formula, symmetry, method, result
tetragonal TiNb₂Ir, P4₂/mmc, r2SCAN meta-GGA, DOS(EF) (with SOC) 0.55 per eV per atom; spin-orbit-corrected cohesive energy E_coh 6.50 eV atom⁻¹
HfZn3Ga3, R-3m, r2SCAN meta-GGA, DOS(EF) (with SOC) 0.27 per eV per atom